First-principles data

PBEsol run on GaBP2 (Pmc21) finished: shear modulus (Hill average) = 85.36 GPa, Young's modulus (Hill average) = 206.1 GPa